Calculated properties

Q: What does MACE-MPA-0 (machine-learned potential) give for BaLaNSe [Pca21]?
A: The Hill shear modulus is 21.30 GPa, the modulus of elasticity (Hill average) is 54.72 GPa, the VRH Poisson's ratio is 0.284, the isotropic aggregate V_P is 3.748 km s⁻¹, the shear sound speed (polycrystalline) is 2.058 km s⁻¹ and the Debye temperature from elastic constants is 218.7 K.

Task: estimate the PET-OMat-S (machine-learned potential) result for AuAgCo2In2 [P3m1].
Answer: Hill shear modulus 25.95 GPa, modulus of elasticity (Hill average) 71.72 GPa, elastic tensor component C11 162.6 GPa, elastic tensor component C12 82.50 GPa, elastic tensor component C13 61.86 GPa and elastic tensor component C33 173.4 GPa

Task: estimate the SevenNet-l3i5 (machine-learned potential) result for Sc5Co4Ga [P4/mmm].
Answer: Hill shear modulus 26.00 GPa, modulus of elasticity (Hill average) 71.98 GPa, elastic tensor component C11 158.7 GPa, elastic tensor component C12 81.36 GPa, elastic tensor component C13 82.22 GPa and elastic tensor component C33 129.1 GPa

Q: What does PET-MAD-S 1.6 (machine-learned potential) give for TiAg3 [P4/nmm]?
A: The Hill shear modulus is 39.55 GPa, the modulus of elasticity (Hill average) is 104.6 GPa, the elastic tensor component C11 is 156.8 GPa, the elastic tensor component C12 is 57.43 GPa, the elastic tensor component C13 is 83.00 GPa and the elastic tensor component C33 is 124.2 GPa.

Task: estimate the rev-vdW-DF2 result for Mn2GeBr6 [P-31m].
Answer: Hill shear modulus 10.49 GPa, modulus of elasticity (Hill average) 26.88 GPa, elastic tensor component C11 52.54 GPa, elastic tensor component C12 16.77 GPa, elastic tensor component C13 9.36 GPa and elastic tensor component C33 24.22 GPa

Q: What does PET-OMAD-S (machine-learned potential) give for Ta4Al3 [I4/mmm]?
A: The Hill shear modulus is 40.90 GPa, the modulus of elasticity (Hill average) is 112.4 GPa, the elastic tensor component C11 is 173.1 GPa, the elastic tensor component C12 is 160.7 GPa, the elastic tensor component C13 is 104.2 GPa and the elastic tensor component C33 is 257.5 GPa.

Task: estimate the PET-OMat-S (machine-learned potential) result for CuSnBi [P-43m].
Answer: Hill shear modulus 9.29 GPa, modulus of elasticity (Hill average) 26.40 GPa, elastic tensor component C11 88.67 GPa, elastic tensor component C12 38.12 GPa, elastic tensor component C44 4.03 GPa and VRH Poisson's ratio 0.420

Q: What does PET-OMat-S (machine-learned potential) give for Pt7Sn [Fm-3m]?
A: The Hill shear modulus is 30.62 GPa, the modulus of elasticity (Hill average) is 87.59 GPa, the elastic tensor component C11 is 229.6 GPa, the elastic tensor component C12 is 199.1 GPa, the elastic tensor component C44 is 48.75 GPa and the VRH Poisson's ratio is 0.430.

Task: estimate the PET-OMat-S (machine-learned potential) result for Ti2CoPt2CuAl2 [P-4m2] (remark: not the ground state).
Answer: Hill shear modulus 30.24 GPa, modulus of elasticity (Hill average) 85.50 GPa, elastic tensor component C11 259.7 GPa, elastic tensor component C12 80.89 GPa, elastic tensor component C13 156.2 GPa and elastic tensor component C33 181.1 GPa

Q: What does SevenNet-0 (machine-learned potential) give for Mo4Ni [Fmmm]?
A: The Hill shear modulus is 29.60 GPa, the modulus of elasticity (Hill average) is 85.23 GPa, the VRH Poisson's ratio is 0.440, the isotropic aggregate V_P is 5.298 km s⁻¹, the shear sound speed (polycrystalline) is 1.739 km s⁻¹ and the Debye temperature from elastic constants is 238.9 K.

Task: estimate the GGA-PBEsol result for Rb2Cd2PBi [P4mm].
Answer: Hill shear modulus 13.36 GPa, modulus of elasticity (Hill average) 33.60 GPa, elastic tensor component C11 51.86 GPa, elastic tensor component C12 12.15 GPa, elastic tensor component C13 13.40 GPa and elastic tensor component C33 31.03 GPa

Q: What does GGA-PBEsol give for Zr3Pt4As4 [I-42m] (on the lattice of Zr3Pt4Sb4)?
A: The Hill shear modulus is 33.49 GPa, the modulus of elasticity (Hill average) is 86.83 GPa, the elastic tensor component C11 is 102.8 GPa, the elastic tensor component C12 is 57.35 GPa, the elastic tensor component C13 is 53.96 GPa and the elastic tensor component C33 is 103.9 GPa.

Q: What does EAM (force field) give for FePdNi [Ama2] (remark: doubtful: it relaxed to a cell whose proportions differ from the given one's by over 8%)?
A: The Hill shear modulus is 40.02 GPa, the modulus of elasticity (Hill average) is 110.6 GPa, the total energy with respect to the Amm2 structure is -0.86 meV/atom, the VRH Poisson's ratio is 0.382, the isotropic aggregate V_P is 4.638 km s⁻¹ and the shear sound speed (polycrystalline) is 2.027 km s⁻¹.

Q: What does GGA-PBEsol give for CsAgO [I4/mmm]?
A: The Hill shear modulus is 8.98 GPa, the modulus of elasticity (Hill average) is 24.01 GPa, the elastic tensor component C11 is 40.62 GPa, the elastic tensor component C12 is 17.15 GPa and the elastic tensor component C13 is 14.74 GPa.

Task: estimate the MACE-MPA-0 (machine-learned potential) result for CrRh2Ni9 [P4/mmm].
Answer: Hill shear modulus 94.76 GPa, modulus of elasticity (Hill average) 247.3 GPa, elastic tensor component C11 289.6 GPa, elastic tensor component C12 171.9 GPa, elastic tensor component C13 170.6 GPa and elastic tensor component C33 293.2 GPa

Q: What does PET-OMat-S (machine-learned potential) give for PdCo2Sn4 [R-3m]?
A: The Hill shear modulus is 40.74 GPa, the modulus of elasticity (Hill average) is 107.8 GPa, the elastic tensor component C11 is 141.2 GPa, the elastic tensor component C12 is 89.49 GPa, the elastic tensor component C13 is 73.35 GPa and the elastic tensor component C33 is 158.7 GPa.

Q: What does SevenNet-0 (machine-learned potential) give for Ag2UF6 [P-62m]?
A: The Hill shear modulus is 9.60 GPa, the modulus of elasticity (Hill average) is 27.37 GPa, the VRH Poisson's ratio is 0.425, the isotropic aggregate V_P is 3.212 km s⁻¹, the shear sound speed (polycrystalline) is 1.159 km s⁻¹ and the Debye temperature from elastic constants is 160.2 K.

Q: What does PET-OMAD-S (machine-learned potential) give for CaLaAuGa [F-43m]?
A: The Hill shear modulus is 21.15 GPa, the modulus of elasticity (Hill average) is 56.69 GPa, the elastic tensor component C11 is 75.04 GPa, the elastic tensor component C12 is 51.15 GPa, the elastic tensor component C44 is 30.99 GPa and the VRH Poisson's ratio is 0.340.

Task: estimate the MACE-MPA-0 (machine-learned potential) result for Zn4O3Te [I-42m].
Answer: Hill shear modulus 32.26 GPa, modulus of elasticity (Hill average) 86.19 GPa, elastic tensor component C11 114.0 GPa, elastic tensor component C12 72.08 GPa, elastic tensor component C13 76.10 GPa and elastic tensor component C33 110.5 GPa

Q: What does SevenNet-0 (machine-learned potential) give for BaMgAg2P2O8 [P-3]?
A: The Hill shear modulus is 33.88 GPa, the modulus of elasticity (Hill average) is 89.36 GPa, the elastic tensor component C11 is 151.9 GPa, the elastic tensor component C12 is 80.56 GPa, the elastic tensor component C13 is 51.54 GPa and the elastic tensor component C33 is 98.93 GPa.

Task: estimate the PET-MAD-S 1.6 (machine-learned potential) result for GaS [Fm-3m].
Answer: Hill shear modulus 37.09 GPa, modulus of elasticity (Hill average) 96.16 GPa, elastic tensor component C11 128.8 GPa, elastic tensor component C12 53.70 GPa, elastic tensor component C44 36.80 GPa and VRH Poisson's ratio 0.296

Q: What does PET-MAD-S 1.6 (machine-learned potential) give for Zn4S2SeTe [I-42m]?
A: The Hill shear modulus is 30.13 GPa, the modulus of elasticity (Hill average) is 77.87 GPa, the elastic tensor component C11 is 88.08 GPa, the elastic tensor component C12 is 49.44 GPa, the elastic tensor component C13 is 49.88 GPa and the elastic tensor component C33 is 87.80 GPa.

Q: What does SevenNet-0 (machine-learned potential) give for La2RhCuGe4 [Amm2]?
A: The Hill shear modulus is 20.21 GPa, the modulus of elasticity (Hill average) is 56.38 GPa, the VRH Poisson's ratio is 0.395, the isotropic aggregate V_P is 3.973 km s⁻¹, the shear sound speed (polycrystalline) is 1.654 km s⁻¹ and the Debye temperature from elastic constants is 203.1 K.

Task: estimate the SevenNet-0 (machine-learned potential) result for Sr2ZrHfO6 [P21/c].
Answer: Hill shear modulus 83.48 GPa, modulus of elasticity (Hill average) 212.1 GPa, VRH Poisson's ratio 0.270, isotropic aggregate V_P 6.451 km s⁻¹, shear sound speed (polycrystalline) 3.621 km s⁻¹ and Debye temperature from elastic constants 496.5 K

Q: What does GGA-PBEsol give for MgZn2F6 [P-31m]?
A: The Hill shear modulus is 41.64 GPa, the modulus of elasticity (Hill average) is 109.8 GPa, the elastic tensor component C11 is 162.3 GPa, the elastic tensor component C12 is 83.59 GPa and the elastic tensor component C13 is 78.21 GPa.

Task: estimate the SevenNet-l3i5 (machine-learned potential) result for TaVNi8 [Pmmm].
Answer: Hill shear modulus 56.89 GPa, modulus of elasticity (Hill average) 155.7 GPa, VRH Poisson's ratio 0.369, isotropic aggregate V_P 5.251 km s⁻¹, shear sound speed (polycrystalline) 2.395 km s⁻¹ and Debye temperature from elastic constants 353.6 K

Q: What does MACE-MPA-0 (machine-learned potential) give for HfCu4Cd [F-43m]?
A: The Hill shear modulus is 52.91 GPa, the modulus of elasticity (Hill average) is 139.1 GPa, the elastic tensor component C11 is 181.4 GPa, the elastic tensor component C12 is 96.64 GPa, the elastic tensor component C44 is 61.40 GPa and the VRH Poisson's ratio is 0.314.

Q: What does SevenNet-0+D3(BJ) (machine-learned potential) give for BeCdSiO4 [I-4]?
A: The Hill shear modulus is 51.30 GPa, the modulus of elasticity (Hill average) is 132.3 GPa, the elastic tensor component C11 is 198.0 GPa, the elastic tensor component C12 is 95.41 GPa, the elastic tensor component C13 is 77.15 GPa and the elastic tensor component C33 is 107.9 GPa.

Task: estimate the MACE-MPA-0 (machine-learned potential) result for CaH4O2Br2 [C2/m].
Answer: Hill shear modulus 4.81 GPa, modulus of elasticity (Hill average) 13.35 GPa, VRH Poisson's ratio 0.389, isotropic aggregate V_P 3.412 km s⁻¹, shear sound speed (polycrystalline) 1.456 km s⁻¹ and Debye temperature from elastic constants 183.0 K

Q: What does PET-MAD-S 1.6 (machine-learned potential) give for hexagonal Pd2Ge [P-62m]?
A: The Hill shear modulus is 35.51 GPa, the modulus of elasticity (Hill average) is 99.00 GPa, the elastic tensor component C11 is 212.6 GPa, the elastic tensor component C12 is 145.1 GPa, the elastic tensor component C13 is 145.4 GPa and the elastic tensor component C33 is 151.2 GPa.

Q: What does HSE give for Pt5ZnSi [P4/mmm]?
A: The Hill shear modulus is 78.24 GPa, the modulus of elasticity (Hill average) is 210.3 GPa, the elastic tensor component C11 is 305.5 GPa, the elastic tensor component C12 is 216.2 GPa, the elastic tensor component C13 is 171.1 GPa and the elastic tensor component C33 is 302.3 GPa.

Q: What does r²SCAN give for Cd5ZnS2Te4 [P3m1]?
A: The Hill shear modulus is 16.29 GPa, the modulus of elasticity (Hill average) is 43.81 GPa, the elastic tensor component C11 is 72.71 GPa, the elastic tensor component C12 is 34.51 GPa and the elastic tensor component C13 is 31.69 GPa.